Simulation summary

Q: What does r²SCAN+rVV10 with HSE06 band edges give for SiO₂(0001) (quartz type) covered by Ag(001)?
A: The electron barrier is 1.83 eV.
As measured, Ag on SiO2 (amorphous) has a Schottky barrier for electrons of 4.2 eV (film, relative to Al barrier set at 3.2 eV, MOS flat-band voltage).

Task: estimate the r²SCAN+rVV10 with HSE06 band edges result for a rock-salt KI(100)/cubic Rb₂SnCl₆(100) stack.
Answer: valence offset (film less substrate) 1.10 eV and conduction offset (film less substrate) 2.04 eV

Task: estimate the r²SCAN+rVV10 result for Pnma GdScO3(110) on P63mc GaN(10-10).
Answer: work of separation 2.06 J/m², shortest distance across 1.89 Å and interface dipole -0.396 eV

Task: estimate the DFT-r2SCAN result for the (1 0 1) face of TiIrGe (#62).
Answer: work function 4.2 eV

Task: estimate the r²SCAN+rVV10 with HSE06 band edges result for a cubic PbS(100)/cubic ScN(100) stack.
Answer: valence offset (film less substrate) 0.267 eV and conduction offset (film less substrate) -0.213 eV

Q: What does r²SCAN+rVV10 give for fcc Co(111) grown on bcc Nb(110)?
A: The work of separation is 4.80 J/m², the shortest distance across is 2.46 Å and the contact potential is 0.589 eV.

Q: What does r²SCAN+rVV10 with HSE06 band edges give for a zinc-blende AlSb(110)/trigonal MgCl₂(0001) stack?
A: The valence offset (film less substrate) is 3.90 eV and the conduction offset (film less substrate) is -1.55 eV.

Q: What does r²SCAN+rVV10 give for hexagonal MoS₂(0001) grown on zinc-blende ZnTe(110), lattice match 3?
A: The work of separation is 0.213 J/m², the shortest distance across is 3.47 Å and the interface dipole is 0.127 eV.